Calculated properties

GW (G0W0@r2SCAN) gives Ca₂MgSe₃ (space group P3̄m1, #164) (with the lattice vectors of Ca₂MgS₃) a computed VBM–CBM gap of 3.52 eV.
HSE06 hybrid DFT predicts that SrHfN₂ (space group P4/nmm, #129) (with the lattice vectors of BaHfN₂) has a computed VBM–CBM gap of 2.67 eV.
HSE06 hybrid DFT gives ordered Ge₀.₈₇₅Si₀.₁₂₅ (space group Cm, #8) (applied [100]–[010] shear of +4.5%) a computed VBM–CBM gap of 0.56 eV.
r2SCAN meta-GGA gives ZrSc₂Pt₃Pd₃In₃ (space group Imm2, #44) (ε_biax = +2% in the (100) plane, all other strains zero) a computed VBM–CBM gap of 0.00 eV.
SCAN0 gives Cu₂CdSiSe₄ (space group Pmn2₁, #31) (applied [100]–[001] shear of +6.75%) a computed VBM–CBM gap of 2.38 eV.
r2SCAN meta-GGA gives KGaSe₂ (space group I4̄2d, #122) a computed VBM–CBM gap of 2.31 eV.
HSEsol+SOC predicts that K2NiF4-type Rb₂ZnF₄ has a computed VBM–CBM gap of 6.73 eV.
HISS+SOC predicts that AgAuZnSiSe₄ (space group I4̄, #82) has a computed VBM–CBM gap of 1.41 eV.